DFT results

We ran HSE06 on Ru2Ni2GeSi (space group P4mm) (on the lattice of Pt2Ni2GeSi) and found that its DOS within ~0.2 eV of EF is 0.153 states/eV per atom, its spin polarisation in the vicinity of the Fermi level is -46.78 % and its largest atomic spin magnetic moment is 1.344 μ_B.

We ran PBEsol on Ba3Y (space group Cmmm) and found that its DOS within ~0.2 eV of EF is 1.217 states/eV per atom, its Fermi-surface average of vF is 2.511 10⁵ m/s, its isotropically averaged Drude plasma energy is 2.296 eV and its ρ0λ averaged over transport directions is 34.00 10⁻¹⁶ Ω m².

We ran r²SCAN-L on ZrMoN (space group P4/nmm) and found that its DOS within ~0.2 eV of EF is 0.431 states/eV per atom.

We ran LDA+SOC on LuRuIn5 (space group P4/mmm) (on the lattice of LaRuIn5) and found that its DOS within ~0.2 eV of EF is 0.464 states/eV per atom.

We ran TM on YTiS (space group P4/nmm) and found that its DOS within ~0.2 eV of EF is 0.631 states/eV per atom, its spin polarisation in the vicinity of the Fermi level is -53.24 % and its largest atomic spin magnetic moment is 0.503 μ_B.

We ran rMS-RPBEl on NiAu (space group P4/nmm) and found that its DOS within ~0.2 eV of EF is 0.696 states/eV per atom, its Fermi-surface average of vF is 3.514 10⁵ m/s, its spin polarisation in the vicinity of the Fermi level is -58.61 % and its largest atomic spin magnetic moment is 0.701 μ_B.

When CaInN (space group P4/nmm) is calculated with TM, the DOS within ~0.2 eV of EF is 0.126 states/eV per atom.

When MnRh2Sb (space group Fm-3m) (on the lattice of MnCo2Sb) is calculated with r2SCAN, the DOS within ~0.2 eV of EF is 0.745 states/eV per atom, the Fermi-surface average of vF is 3.767 10⁵ m/s, the spin polarisation in the vicinity of the Fermi level is -47.15 % and the largest atomic spin magnetic moment is 3.921 μ_B.

When Hf2PdSi2 (space group Immm) (at 4.5 GPa) is calculated with LDA, the DOS within ~0.2 eV of EF is 0.522 states/eV per atom.

When Rh3Sn (space group I4/mmm) (-3% biaxial strain in the (100) plane) is calculated with rMS-RPBEl, the DOS within ~0.2 eV of EF is 1.257 states/eV per atom and the Fermi-surface average of vF is 2.129 10⁵ m/s.

When Cu3AsS4 (space group I-42m) (+3% uniaxial strain along [100], other dimensions held) is calculated with PBEsol, the DOS within ~0.2 eV of EF is 0.229 states/eV per atom, the strain-induced change in total energy is 5.545 meV/atom and the uniaxial stress σ (positive in tension) is 3.226 GPa.

We ran r2SCAN on Ta2InAl (space group I-4m2) and found that its DOS within ~0.2 eV of EF is 0.546 states/eV per atom, its Fermi-surface average of vF is 4.621 10⁵ m/s, its isotropically averaged Drude plasma energy is 4.485 eV, its ab-plane unscreened plasma frequency is 3.659 eV, its unscreened plasma frequency along c is 5.793 eV and its ρ0λ averaged over transport directions is 12.93 10⁻¹⁶ Ω m².

We ran PBEsol on HfFe5 (space group F-43m) (+3.6% uniaxial strain along [110]) and found that its DOS within ~0.2 eV of EF is 0.835 states/eV per atom, its spin polarisation in the vicinity of the Fermi level is -21.07 %, its largest atomic spin magnetic moment is 2.846 μ_B, its strain-induced change in total energy is 11.06 meV/atom and its uniaxial stress σ (positive in tension) is 7.979 GPa.

We ran r2SCAN on MnPd2PtO6 (space group Cmmm) and found that its DOS within ~0.2 eV of EF is 0.371 states/eV per atom, its spin polarisation in the vicinity of the Fermi level is -6.79 % and its largest atomic spin magnetic moment is 4.141 μ_B.

When BaMgAu (space group P-6m2) is calculated with r2SCAN, the DOS within ~0.2 eV of EF is 0.659 states/eV per atom, the Fermi-surface average of vF is 5.006 10⁵ m/s, the isotropically averaged Drude plasma energy is 4.159 eV, the ab-plane unscreened plasma frequency is 4.505 eV, the unscreened plasma frequency along c is 3.362 eV and the ρ0λ averaged over transport directions is 18.63 10⁻¹⁶ Ω m².

When Ti4GaN2S (space group P-6m2) is calculated with PBEsol, the DOS within ~0.2 eV of EF is 0.492 states/eV per atom, the G_VRH is 121.2 GPa, the modulus of elasticity (Hill average) is 297.1 GPa, the elastic constant C11 is 320.3 GPa, the elastic constant C12 is 97.96 GPa and the elastic constant C13 is 114.9 GPa.

When BaMg2AgGe (space group I4mm) is calculated with BLYP, the DOS within ~0.2 eV of EF is 0.446 states/eV per atom.

We ran LDA on Ti2Pt2NiCuAl2 (space group P-4m2) (-3% uniaxial strain along [001]) and found that its DOS within ~0.2 eV of EF is 0.645 states/eV per atom.

When La2NiCu3 (space group Pmm2) is calculated with PBEsol, the DOS within ~0.2 eV of EF is 0.699 states/eV per atom, the isotropically averaged Drude plasma energy is 4.563 eV and the ρ0λ averaged over transport directions is 11.45 10⁻¹⁶ Ω m².

When ZrRhAl5 (space group P4/mmm) is calculated with r2SCAN, the DOS within ~0.2 eV of EF is 0.300 states/eV per atom.

When In2Se (space group P-3m1) is calculated with PBEsol, the DOS within ~0.2 eV of EF is 0.311 states/eV per atom and the Fermi-surface average of vF is 9.124 10⁵ m/s.

When Pt4Cu (space group I4/m) is calculated with r2SCAN, the DOS within ~0.2 eV of EF is 1.174 states/eV per atom.

When SrZrPt2 (space group P4/mmm) is calculated with MS0, the DOS within ~0.2 eV of EF is 0.557 states/eV per atom.

We ran r²SCAN+rVV10 on SnSbTe3 (space group P2_1/m) and found that its DOS within ~0.2 eV of EF is 0.468 states/eV per atom.